Calculated properties

r2SCAN+rVV10//rev-vdW-DF2 run on reaction Ru(CH3)Cp(CO)2* → Ru(CH3)Cp(CO)* + CO* on Ru(0001) (remark: this method puts whole depositions too far uphill) finished: reaction energy with each species adsorbed separately = -0.58 eV
transition-state theory on ωB97M(2)//PBE0-D3(BJ) run on gas-phase reaction Al(OMe)3 + H2O → Al(OH)(OMe)2 + MeOH (remark: not checked against measurements; the saddle lies below the separated products; the reactants first form a complex; the barrier from the reactants' complex may be much higher) finished: log10 of the pseudo-first-order rate coefficient (s⁻¹) at 400 °C under 100 Pa of the co-reactant = 6.8
r2SCAN-D4//ωB97X-D3(BJ) run on the gas-phase dissociative ionization e⁻ + SnCl(NH2)3 → SnCl(NH2)2 + NH2⁺ + 2 e⁻ (remark: not checked against measurements) finished: thermodynamic energy threshold E_thr at 0 K = 13.85 eV
r2SCAN meta-GGA run on 2H-AlN, Cd incorporated on the Al sublattice, spin state with total moment 1 μB for defect charge 0 and 0 μB for defect charge -1 finished: configuration coordinate displacement ΔQ for the 0/-1 transition = 1.22 amu^½ Å, largest shift in atomic position between the relaxed 0 and -1 charge states = 0.09 Å
rev-vdW-DF2 run on Mo(111) with adsorbed SiH2OH (remark: this method missed its lab check) finished: ΔE_f (vs. H2O(g), SiH4(g), H2(g)) = -3.42 eV
rev-vdW-DF2 run on CH2N surface species on a NiSi2(111) slab with silicon termination finished: Bader net charge Q_ads = -0.76 e, change in work function due to adsorption of one adsorbate per 1.15 nm² = -0.22 eV, highest harmonic wavenumber of the adsorbate = 2974 cm⁻¹
r2SCAN+rVV10 run on hydroxylated α-Al2O3(0001) surface with 15.3 bridging OH groups per nm², Hf atom (in Cl2Hf; bonded to 2 Cl, and to 4 O of the surface) of the adsorbed product of the step O-H* + O-HfCl3* → (O)2HfCl2* + HCl (earlier: HfCl4 binds at O-H and loses Cl as HCl), θ = 0.73 nm⁻² (remark: the product may have lower forms) finished: d_min(Hf–Cl) = 2.41 Å, length of the longest hafnium–chlorine bond = 2.52 Å, smallest r(Hf–O) to a substrate atom = 1.90 Å, length of the longest bond from hafnium to surface oxygen = 2.59 Å, perpendicular height above the outermost heavy atom of the adsorbate-free substrate = 1.1 Å
r2SCAN+rVV10 run on non-crystalline HfF4, reaction HfH2* + F* + SiH4(g) → HfH3* + SiH3F(g) at a top Hf atom (originally bonded to 6 F), lateral cell area of 1.39 nm² (remark: not checked against measurements; includes a rearrangement of the surface; one site of one small amorphous model) finished: reaction energy for uptake of the ligand = 0.93 eV
DD-PBE0 on HSE06 geometries run on monoclinic HfO2 (P21/c), Cu on Hf's site, charge -2, spin 1/2, about C1 symmetry, nucleus: O with 1 Cu at 1.96 Å and 3 Hf at 2.12 to 2.23 Å, 1.96 Å from the atom with the most spin finished: Fermi contact hyperfine coupling a_iso of ¹⁷O = -33.1 MHz, axial component of the ¹⁷O hyperfine tensor, (A∥ − A_iso)/2 = -8.71 MHz, ¹⁷O C_Q = -1.32 MHz, spin density integrated over the atom's Voronoi cell = 0.046 electrons
r2SCAN+rVV10 run on (011) face of Hf0.5Zr0.5O2 in the polar o-phase (Pca2_1), polar axis c, with water at a chemical potential of -1.5 eV from a free molecule's energy at 0 K, lowest termination found, mean of both sides, with H⁺ taken off on the polarization's positive face and H⁺ added on its negative one (remark: this method missed its lab check) finished: surface energy = 1.67 J/m²
harmonic transition-state theory on optB88-vdW//rev-vdW-DF2 run on reaction AlH(N(CH3)2)2* → AlH(N(CH3)2)* + N(CH3)2* on Al-terminated RuAl(100) (remark: the same calculation in rev-vdW-DF2 missed its lab check on barriers) finished: log₁₀ of the forward rate constant k_f (s⁻¹) at 200 °C = 0.6, log₁₀ of the forward rate constant k_f (s⁻¹) at 300 °C = 2.9, log₁₀ of the forward rate constant k_f (s⁻¹) at 400 °C = 4.5, log10 of the reverse rate constant in s⁻¹ at 300 °C, per site at unit coverages = 9.7, log10 of the reaction probability per gas-surface collision at 300 °C = 0.0
rev-vdW-DF2 run on Ge(100)-2×1 saturated with one OH and one H per dimer (OH groups aligned on one side of the row), band of the Ge-H stretch of GeH bonded to three Ge (3 modes per cell) at the reacting site after the step O-H* + HfCl4 → O-HfCl3* + HCl, lateral cell size 1.3 nm² (remark: the product may have lower forms) finished: avg. bond length (stretching bonds) = 1.549 Å